Simulation summary

formula & space group & method & remark & total magnetic moment per atom [μ_B/atom] \\
\hline
Co5Ta & F-43m & r2SCAN & - & 1.26 \\
FeO2Tl & R-3c & r2SCAN+U & - & 0.00 \\
Ca3Cl12U2 & P-3 & r2SCAN+rVV10 & the magnetic order is undecided & 0.35 \\
GeIn4La3 & I4/mcm & PBE & - & 0.00 \\
AlN & Fm-3m & r2SCAN & - & 0.00 \\
RbGeH3 (germylrubidium) & P2_1/m & r2SCAN+rVV10 & - & 0.00 \\
MgNiBi & Pnma & r2SCAN & - & 0.00 \\
LaRhTl2 & Cmcm & PBE & - & 0.00 \\
AgMn2FeSe4 & I-42m & r2SCAN & - & 0.00 \\
Ga3Mn5Ni & C2/m & PBE & - & 1.17 \\
Ag2BaLi2S3 & P-4m2 & HSE06 & - & 0.00 \\
CrVS4 & C2/m & r2SCAN & the magnetic order is undecided & 0.50 \\